First-principles data

According to optPBE-vdW, the (001) surface of CoPt2 in Cmcm (5.7 Å film) (remark: doubtful: it includes the strain energy of another functional's geometry) has a surface energy of 2.1 J/m².
According to HSEsol, the (0 1 0) face of monoclinic Ga2Ti2O7 in P21/c (thickness t = 9.8 Å) (remark: doubtful: it includes the strain energy of another functional's geometry) has a surface energy of 1.0 J/m².
According to optB88-vdW, the (1 1 0) face of tetragonal Ru4PdSi5 in P4/mmm (thickness t = 4.1 Å) has a work function of 5.1 eV.
At the PBEsol level, As at the Ge position (site 2 of 2) in monoclinic Ba4Ge2O in P21/m (As doping level: 12.5%) shows a density of states within about 0.4 eV of the Fermi level of 0.398 states/eV per atom.
According to PET-OMat-S (machine-learned potential), a neutral Pd vacancy (site 3 of 5) in tetragonal NbMnPd14 in P4/mmm (32-atom cell, μ_i = μ_i(pure element)) has a formation energy of 1.5 eV.
According to SevenNet-l3i5 (machine-learned potential), a neutral Ca vacancy (site 2 of 3) in Ca3Y in P4/nmm (32-atom cell, Ca-rich) has a formation energy of 0.8 eV.
At the AM05 level, rhombohedral K3Mn2O8 in R-3m shows a density of states within about 0.4 eV of the Fermi level of 0.497 states/eV per atom, a spin polarisation near the Fermi level of 48.20 % and a largest spin moment on one atom of 0.390 μB.
At the LDA level, tetragonal CaMgIn in P4/nmm (remark: doubtful: it includes the strain energy of another functional's geometry) shows a formation energy of -0.4 eV per atom.
According to mBEEF, the (1 1 0) face of tetragonal Ta8Nb in I4/mmm (thickness t = 13.9 Å) has a density of states within about 0.2 eV of the Fermi level of 1.360 states/eV per atom.
At the r2SCAN+D4 level, cubic YbHg in Pm-3m (remark: doubtful: the average over energy may be far from the value at the Fermi level itself, and can even change the other way) shows a density of states within about 0.4 eV of the Fermi level of 4.947 states/eV per atom.
According to r2SCAN+D3(BJ)-ATM, O at the C position in Zr3AlC2 MAX phase (O doping level: 6.25%) has a density of states within about 0.4 eV of the Fermi level of 0.274 states/eV per atom.
At the PBEsol level, the (10-10) face of hexagonal Ag5Se in P-62m (thickness t = 4.4 Å) shows a mean distance to the nearest neighbour of 2.772 Å, a distance between the film's outermost nuclei of 2.768 Å and a shortest distance between two atoms of 2.765 Å.
At the HSE12 level, the (0001) face of trigonal Nb5Mo4 in P-3m1 (thickness t = 8.3 Å) shows a work function of 3.8 eV.
According to r2SCAN+D3(BJ)-ATM, the (0 1 0) face of orthorhombic strontium orthogermanate (Sr2GeO4) in Fddd (thickness t = 7.8 Å) has an ionization potential of 5.6 eV.
At the BEEF-vdW level, rhombohedral Ti8Pb3SiN4 in R-3m (remark: doubtful: it includes the strain energy of another functional's geometry) shows a formation energy of -0.8 eV per atom.
At the r2SCAN+D4 level, the (1 0 0) face of orthorhombic dicopper oxide (Cu2O) in Cmcm (thickness t = 5.5 Å) shows a theoretical band gap of 0.3 eV. In experiments on bulk Cu2O (phase not stated), the band gap is 2.0 eV (298 K, bulk, approximate value).
At the r2SCAN+SOC level, tetragonal Ca9Ag18Cd2Ga16 in I4mm (dopants close together) shows a density of states within about 0.4 eV of the Fermi level of 0.466 states/eV per atom.
At the rSCAN level, a neutral Ge interstitial in Si3CGe2 in P3m1 (24-atom cell) (remark: doubtful: the cells may differ in a second way, such as a distortion that only some of them made, so their differences needn't come from the stated change) shows a density of states within about 0.4 eV of the Fermi level of 0.235 states/eV per atom.
According to r²SCAN, rhombohedral Au3In3Sb in R-3 has a theoretical band gap of 0.0 eV.
According to optB88-vdW, the (10-10) surface of CrRh5 in P-62m (4.0 Å film) has a net magnetic moment of 0.3 μB per atom.
According to PBEsol, the (110) surface of TiNbVIr in F-43m (8.7 Å film) has a density of states within about 0.2 eV of the Fermi level of 1.073 states/eV per atom.
According to MS0, the (1 0 0) face of orthorhombic MgCdZn3Te5 in Imm2 (thickness t = 4.4 Å) has an electron affinity of 3.2 eV.
At the r²SCAN level, KLiCdO2 in C2/m shows a bulk modulus of 55 GPa.
According to r²SCAN, a neutral H interstitial in InGaF6 in P-31c (48-atom cell) has a largest shift of a host atom of 0.314 Å.
According to PBEsol, the (110) surface of Pd2InGa in P4/mmm (4.3 Å film) has a surface energy of 1.0 J/m².
At the r²SCAN level, trigonal NiSiP2 in P3m1 shows a density of states within about 0.2 eV of the Fermi level of 0.351 states/eV per atom and a mean Fermi velocity of 5.767 10⁵ m/s.
According to LDA+U, C at the O position (3-fold site) in M'-gadolinium orthotantalate (C doping level: 12.5%) has a net spin moment of the cell of 16 μB and a largest spin moment on one atom of 6.902 μB.
At the PBEsol level, tetragonal VCo6Ge in P4/mmm shows a density of states within about 0.4 eV of the Fermi level of 1.278 states/eV per atom, a spin polarisation near the Fermi level of -36.28 % and a largest spin moment on one atom of 1.480 μB.
According to LDA, Rh at the Ge position in stannite-type Cu2ZnGeTe4 (1/5 substitution) (remark: doubtful: it includes the strain energy of another functional's geometry) has a substitution energy of 0.8 eV.
According to r²SCAN, tetragonal HfTi2Ga2 in P4/mbm has a lattice constant a of 7.252 Å, a lattice constant c of 3.248 Å, a density of 8.043 g/cm³, a mean distance to the nearest neighbour of 2.634 Å and a shortest distance between two atoms of 2.526 Å.
At the PET-OMat-S (machine-learned potential) level, the (1 1 0) face of tetragonal Fe2PtPd in P4/mmm (thickness t = 9.5 Å) shows a surface energy of 2.0 J/m².
According to r2SCAN+D3(BJ)+SOC, orthorhombic ScTa5Nb3 in Imm2 (remark: doubtful: it includes the strain energy of another functional's geometry) has an energy of mixing from ScNb8 and ScTa8 in the I4/mmm structure of -5.417 meV/atom.